First-principles data

Within ωB97X-D3(BJ), gaseous Ni(vtms)(CO)3⁺ (doublet, cation of: tricarbonyl(vinyltrimethylsilane)nickel) is found to have a Hirshfeld partial charge on nickel of 0.16 e, a Hirshfeld charge on the vinyltrimethylsilane ligand of 0.27 e, a Hirshfeld charge on each CO ligand of 0.18 e, a Hirshfeld N$_α$ − N$_β$ for the Ni atom of 0.95, a Hirshfeld spin population on the vinyltrimethylsilane ligand of 0.01 and a Hirshfeld spin density on each carbonyl ligand of 0.01.